First-principles data

bare Ir(111) surface, reaction NMe2* → NMe* + CH3* (ligand's decomposition on a metal; following HNMe2 → NMe2* + H), 1.02 nm² cell / RPBE//r2SCAN+rVV10 (remark: not checked against measurements) / energy of reaction -0.33 eV / E_rxn to the product, at the best site located -0.57 eV
gaseous CH3C(CH2)(CH3)SH / ωB97M-V//ωB97X-D3(BJ) (remark: not checked against measurements) / adiabatic ionisation energy to the rearranged cation 6.13 eV
the aqueous reaction H2O2 + H16OSi10 (SMILES O[SiH]1[SiH]2[SiH2][SiH]3[SiH2][SiH]([SiH2]2)[SiH2][SiH]1[SiH2]3) → H2O + H16O2Si10 (SMILES O[SiH]1O[SiH]2[SiH2][SiH]3[SiH2][SiH]([SiH2]2)[SiH2][SiH]1[SiH2]3), undissociated molecules at 1 mol/L in pure water, no explicit solvent / PBE0-D3(BJ)/SMD//B3LYP-D4 (remark: checked against only a few measurements) / change in Gibbs energy on reaction at 25 °C -472.2 kJ mol⁻¹
amorphous TiO2 with 4.1 OH per nm², MoCl5 adsorbed on a full inhibitor layer of (dimethylamino)trimethylsilane (bound by SiMe3(NMe2) + H* → SiC3H9* + C2H7N; 3.4 per nm²), less one molecule per cell,, 1.46 nm² cell / r2SCAN+rVV10 (remark: not checked against measurements; one patch of a glass that a learned potential made) / molecular adsorption energy (negative if bound) -0.94 eV
InP (F-43m), As on P's site at the intrinsic stacking fault on (111), charge 0, relative to its site in the bulk / r2SCAN (VASP) (remark: not checked against measurements) / site energy at 0.4 Å from the fault center toward the anion face (hexagonal stacking) 0.000 eV / site energy at 3.0 Å from the fault center toward the cation face (hexagonal stacking) -0.001 eV / segregation energy E_seg (negative if favorable) in locally cubic stacking, 3.9 Å from the fault center on the anion-face side 0.001 eV / segregation energy E_seg (negative if favorable) in locally cubic stacking, 10.7 Å from the fault center on the anion-face side 0.000 eV
Sc substituting for Al paired with O substituting for N at the 180° domain wall on (10-10) in wurtzite AlN, the zigzag inversion boundary IDB*, charge +1, defect at (0.333, 0.667, 0) and (0.333, 0.667, -0.5) of the non-polar parent's cell, one defect per 93 Å² of wall / r2SCAN on r2SCAN+rVV10 geometries (remark: not checked against measurements; uncorrected for its images' field, which can attract the wall) / E_bind (defect–wall, positive when attractive) 0.050 eV / absolute energy difference between the two domains 0.291 eV
sapphire (aluminum(III) oxide), hydrogen–chlorine complex (H_{i}–Cl_{O}), charge +1, spin 1/2, about C1 symmetry, nucleus: Al with 5 O at 1.78 to 2.04 Å, 1 H at 1.83 Å and 1 Cl at 2.26 Å, 1.83 Å from the atom with the most spin / DD-PBE0 on HSE06 geometries (remark: this charge is never the stable one) / ²⁷Al nuclear quadrupole coupling constant (NQCC) -4.65 MHz / atomic spin population (Voronoi partitioning) 0.009 electrons
gas-phase negative ion formation via e⁻ + SiH2Br2 → SiHBr2⁻ + H / B2GP-PLYP-D3(BJ)//ωB97X-D3(BJ) (remark: not checked against measurements) / thermodynamic threshold (T = 0 K) 1.23 eV
B2 nickel monoaluminide, nickel antisite on the aluminum site / RPBE (remark: not checked against measurements) / V_rel -2.7 Å^3 / rate of change of formation energy with (001) in-plane biaxial tensile strain 17 meV/% / slope of defect formation energy vs. axial tensile strain, uniaxial stress in the [100] direction 5 meV/%
CpAl(N(CH3)2)(ads) → Al(N(CH3)2)(ads) + Cp(ads) on the Al/Sc-terminated (111) surface of Al3Sc / r2SCAN+rVV10//rev-vdW-DF2 (remark: the same calculation in rev-vdW-DF2 missed its lab check) / activation barrier relative to the adsorbed reactant 0.58 eV
anion dissociation (RhF6⁻ → RhF5 + F⁻, gas phase) / ωB97M-V//ωB97X-D3(BJ) (remark: not checked against measurements; far from the other functionals) / ΔE_diss(0 K) 5.14 eV
an O vacancy near the interface of HfO2/SiO2 on Si(110), 3.5 Å into the amorphous HfO2 from interface 2, the first interface of SiO2 with HfO2, at a site bonded to 3 Hf / r2SCAN (remark: one site in one model; one charge is only metastable; the glass itself may hold the carrier; the defect moves or rebonds away from this site; a nearby site is lower; a lower state of another sort isn't counted; the same calculation in HSE06 missed its lab check) / E(+1/0) − E_V, with E_V of Si 1.75 eV
H-decorated O vacancy close to the interface of HfO2 on Si(001), 0.3 Å into the amorphous HfO2 from interface 1, the upper (001) face of Si against HfO2 / HSE06 (remark: one site in one model; a lower structure may be missing; the passivant doesn't stay bonded at the defect; the defect moves or rebonds away from this site; not checked against measurements) / energy gain on capture of a free H atom (positive if bound) without change of the charge state +2 3.93 eV
gaseous MgEt(OH)⁻, doublet, anion of: ethyl(hydroxo)magnesium / ωB97X-D3(BJ) / zero-point vibrational energy 2.043 eV
t-Hf0.5Zr0.5O2 (100) slab in vacuum (P42/nmc, 10 cation layers), indexed on a 3.6 × 3.6 × 5.2 Å cell, Hf and Zr in alternate planes, bare / PBEsol on r2SCAN+rVV10 geometries (remark: not checked against measurements; it may have no barrier to the lower form; only metastable) / surface energy σ (mean of both faces) 1.55 J m⁻² / ΔE vs. bulk monoclinic (P21/c) 466.4 meV per cation / magnitude of the vacuum-level step across the film 0.00 eV
amorphous Ta2O5 with 4.7 OH per nm², reaction [C6H6N]* + Ru(tmm)(CO)3 → [C6H6N]Ru(tmm)(CO)2* + CO (Ru(tmm)(CO)3 = tricarbonyl(trimethylenemethane)ruthenium) at a full inhibitor layer of aniline (bound by aniline + OH* → C6H6N* + H2O; 3.9 per nm²), less one molecule per cell,, 1.27 nm² cell / ωB97M-V//r2SCAN+rVV10 (remark: not checked against measurements; from a constrained structure, not a true saddle; one patch of a glass that a learned potential made; the slab has a lower form) / energy of the transition state with respect to the separated reactants 1.53 eV / activation energy E_a referenced to the adsorbed state 2.26 eV
pristine Mo(110), reaction Hf(NMe2)4 → C8H23HfN4* + H* (by C-H scission; Hf(NMe2)4 = tetrakis(dimethylamido)hafnium) at a full inhibitor layer of aniline (bound by aniline → C6H6N* + ½ H2; 2.6 per nm²), 1.54 nm² cell / r2SCAN+rVV10 (remark: not checked against measurements; a product has no bond to the surface, and might desorb) / energy of the adsorbed products relative to the separated reactants 0.12 eV
amorphous In-Ga-Zn oxide (In:Ga:Zn = 3:1:1), O atom (bonded to 4 In and 1 Zn at 2.24 to 2.38 Å), defect-free, quenched sample 3 / LAK on r2SCAN geometries (remark: such values missed their lab check; a learned potential made the glass) / ¹⁷O quadrupolar coupling constant C_Q -2.83 MHz
MoO(OH)Cl2* → MoOCl2* + OH* on Si-terminated tetragonal MoSi2(112) / rev-vdW-DF2 / Mo-O bond length in the transition state (breaking bond) 2.92 Å / TS imaginary mode frequency with a frozen slab (absolute value) 107 cm^-1 / q_Bader(ads) at the TS -2.53 e / ΔE_ZPE‡ for the forward reaction -0.01 eV
cubic dysprosium sesquioxide, boron incorporated on the oxygen sublattice / DD-RSH-CAM / nearest-neighbor B-O distance (charge state +2) 1.39 Å / off-center distance of the B dopant, charge state +2 2.33 Å / nearest-neighbor B-O distance (charge state +1) 1.40 Å / off-center distance of the B dopant, charge state +1 2.38 Å / nearest-neighbor B-O distance (charge state 0) 1.48 Å / off-center distance of the B dopant, charge state 0 1.67 Å
CHNH* → HCN* + H* on Ru(10-11) / r2SCAN+rVV10//rev-vdW-DF2 (remark: not checked against measurements) / reaction energy for separately adsorbed reactants and products -0.09 eV
diamond cubic Si (Fd-3m), S on Si's site next to interstitial O, charge +1, spin 1/2, about C1 symmetry, nucleus: Si with 4 Si at 2.35 to 2.36 Å, 3.66 Å from the atom with the most spin / HSE06 / atomic spin population (Voronoi partitioning) 0.028 electrons / integrated s spin density inside the atomic PAW sphere 0.003 electrons / local p-channel spin population (PAW-sphere projection) 0.005 electrons / d-orbital spin population in the atom's PAW sphere 0.002 electrons
CoSi2 (cobalt disilicide) (Fm-3m), ruthenium incorporated on the cobalt sublattice / r2SCAN / Bader charge on Ru -1.60 e / magnetic moment on the Ru atom 0.0 μB / V_rel 7.1 Å^3 / shortest Ru-Si interatomic distance 2.41 Å
homogeneous gas-phase silylation step Ga(CH3)3 + Si2H6 → Ga(SiH3)(CH3)2 + SiH3CH3 / CCSD(T)//ωB97X-D3(BJ) (remark: not checked against measurements; its basis overbinds saddles with such heavy atoms, so the barrier is probably too low) / activation enthalpy at 298 K relative to the separated reactants on the singlet surface 137.2 kJ mol⁻¹